Ba4SbTe2I in I4/mmm by PET-MAD-S 1.6 (machine-learned potential) => elastic constant C44 10.82 GPa, Poisson's ratio νH in the Hill approximation 0.247, vL (polycrystal) 3.135 km s⁻¹, shear sound speed (polycrystalline) 1.818 km s⁻¹, Debye characteristic temperature from elastic data 169.6 K
ordered Cd0.25Hg0.75Se in R3m by r²SCAN => elastic constant C44 11.99 GPa, Poisson's ratio νH in the Hill approximation 0.374, vL (polycrystal) 3.084 km s⁻¹, shear sound speed (polycrystalline) 1.385 km s⁻¹, Debye characteristic temperature from elastic data 150.5 K